Crystal & Symmetry & System & Method & Remark & Result \\
\hline
TaNb2Co9 & No. 123 & neutral Vac(Nb), calculated in a cell of 48 atoms & PBEsol & - & average outward breathing displacement of the defect's nearest neighbours -0.102 Å; largest displacement of a host atom 0.104 Å \\
(010) trilithium tantalate surface & No. 12 & film thickness 4.6 Å & r2SCAN+D3(BJ)-ATM & - & ionization potential (IP) 6.0 eV \\
HfTa2Se6 & No. 12 & sheet, 1 ML & PET-OMAD-S (machine-learned potential) & doubtful: it includes the strain energy of another functional's geometry & enthalpy of formation -0.9 eV atom⁻¹ \\
TiRhP & F-43m & - & PET-OMAD-S (machine-learned potential) & - & longitudinal sound velocity vl (polycrystalline) 6.500 km s⁻¹; transverse sound velocity vt of the polycrystalline aggregate 3.153 km s⁻¹; θD from the mean sound velocity 424.1 K \\
(100) SrMg2Ir2 surface & No. 139 & film thickness 8.7 Å & PET-OMAD-S (machine-learned potential) & - & surface energy σ 1.2 J/m2 \\
Zr5Ti5Ge6 & Amm2 & - & HSEsol & - & density of states within about 0.4 eV of the Fermi energy 0.412 states/eV per atom \\
SrCuBiSe3 & P21/m & (010) surface, 6.1 Å film & r²SCAN & - & computed minimum direct band gap 0.973 eV \\
MgRuGa & - & (110) film, thickness t ≈ 14 Å & HISS & - & computed energy band gap 0.0 eV \\